YRh2Si2 in I4/mmm by RPBE + Boltzmann transport (remark: the same calculation in r2SCAN missed its lab check) → electron-phonon resistivity at 673 K along [100] 61.9 μΩ cm, ρ_ph along the c axis at 673 K 30.1 μΩ cm, ρ_ph,avg at 673 K (average over directions) 45.8 μΩ cm
hexagonal NbSi2 by r²SCAN + Boltzmann transport (remark: this method missed its lab check) → electron-phonon resistivity at 673 K along [100] 104 μΩ cm, ρ_ph along the c axis at 673 K 55.5 μΩ cm, ρ_ph,avg at 673 K (average over directions) 80.6 μΩ cm
Re3N in #187 by r²SCAN + SOC + Boltzmann transport (remark: the same calculation in r2SCAN missed its lab check) → electron-phonon resistivity at 673 K along [100] 44.2 μΩ cm, ρ_ph along the c axis at 673 K 30.3 μΩ cm, ρ_ph,avg at 673 K (average over directions) 38.3 μΩ cm
LiPt in P-6m2 by PBEsol + Boltzmann transport (remark: the same calculation in r2SCAN missed its lab check) → electron-phonon resistivity at 673 K along [100] 8.08 μΩ cm, ρ_ph along the c axis at 673 K 26.8 μΩ cm, ρ_ph,avg at 673 K (average over directions) 10.5 μΩ cm